- Bi2ZnS4 [Fd-3m]: r2SCAN shallow-donor binding energy in the hydrogenic effective-mass approximation 4.4 meV, hydrogenic donor radius 69.7 Å, effective static dielectric constant seen by a point charge 23.4
- rhombohedral NaLiTlMgSbSe₄ [R3m]: r2SCAN+rVV10 shallow-donor binding energy in the hydrogenic effective-mass approximation 1.0 meV, hydrogenic donor radius 117.6 Å, effective static dielectric constant seen by a point charge 68.4
- orthorhombic LaGaO3 [Pnma]: r2SCAN shallow-donor binding energy in the hydrogenic effective-mass approximation 12.03 meV, hydrogenic donor radius 22.2 Å, effective static dielectric constant seen by a point charge 26.9
- B1 ZnO: r2SCAN shallow-donor binding energy in the hydrogenic effective-mass approximation 5.7 meV, hydrogenic donor radius 51.2 Å, effective static dielectric constant seen by a point charge 24.9
- brownmillerite Ca₂Al₂O₅: r2SCAN shallow-donor binding energy in the hydrogenic effective-mass approximation 75.67 meV, hydrogenic donor radius 8.4 Å, effective static dielectric constant seen by a point charge 11.4
- rhombohedral Ba₃SnSe₃S [R3m]: r2SCAN+rVV10 shallow-donor binding energy in the hydrogenic effective-mass approximation 24.7 meV, hydrogenic donor radius 21.4 Å, effective static dielectric constant seen by a point charge 13.6
- orthorhombic Sr₂BeAs₂ [Ibam]: r2SCAN+rVV10 shallow-donor binding energy in the hydrogenic effective-mass approximation 35.2 meV, hydrogenic donor radius 12.5 Å, effective static dielectric constant seen by a point charge 16.2
- pyrite-type CdS₂: r2SCAN shallow-donor binding energy in the hydrogenic effective-mass approximation 56.0 meV, hydrogenic donor radius 10.1 Å, effective static dielectric constant seen by a point charge 13.0
- monoclinic BaSrBiInO₆ [Pc]: r2SCAN shallow-donor binding energy in the hydrogenic effective-mass approximation 24.2 meV, hydrogenic donor radius 15.8 Å, effective static dielectric constant seen by a point charge 18.6
- BeSnP2 [I-42d]: r2SCAN shallow-donor binding energy in the hydrogenic effective-mass approximation 44.7 meV, hydrogenic donor radius 13.1 Å, effective static dielectric constant seen by a point charge 11.7
- CaSnSiO5 [C2/c]: r2SCAN shallow-donor binding energy in the hydrogenic effective-mass approximation 45.04 meV, hydrogenic donor radius 11.0 Å, effective static dielectric constant seen by a point charge 15.2
- tetragonal MgZnTe₂ [I4̄2d]: r2SCAN+rVV10 shallow-donor binding energy in the hydrogenic effective-mass approximation 30.9 meV, hydrogenic donor radius 26.8 Å, effective static dielectric constant seen by a point charge 8.7
- tetragonal Zn₂GeSiAs₄ [I4̄]: r2SCAN shallow-donor binding energy in the hydrogenic effective-mass approximation 13.8 meV, hydrogenic donor radius 37.7 Å, effective static dielectric constant seen by a point charge 13.7
- Ca2MgGeS4 [P3m1]: r2SCAN shallow-donor binding energy in the hydrogenic effective-mass approximation 13.9 meV, hydrogenic donor radius 30.0 Å, effective static dielectric constant seen by a point charge 16.9
- Zn2AlAsSe2 [C222]: r2SCAN shallow-donor binding energy in the hydrogenic effective-mass approximation 19.9 meV, hydrogenic donor radius 36.0 Å, effective static dielectric constant seen by a point charge 10.0
- BeGaAsTe [R3m]: r2SCAN+rVV10 shallow-donor binding energy in the hydrogenic effective-mass approximation 12.3 meV, hydrogenic donor radius 53.6 Å, effective static dielectric constant seen by a point charge 10.9
- monoclinic LuWN₃ [P2₁/m]: r2SCAN shallow-donor binding energy in the hydrogenic effective-mass approximation 54.6 meV, hydrogenic donor radius 7.9 Å, effective static dielectric constant seen by a point charge 16.6
- CuCdScS3 [R3m]: r2SCAN shallow-donor binding energy in the hydrogenic effective-mass approximation 187.4 meV, hydrogenic donor radius 2.5 Å, effective static dielectric constant seen by a point charge 14.9
- monoclinic Zn₂InAlAs₂S₂ [P2₁]: r2SCAN shallow-donor binding energy in the hydrogenic effective-mass approximation 16.9 meV, hydrogenic donor radius 39.4 Å, effective static dielectric constant seen by a point charge 10.8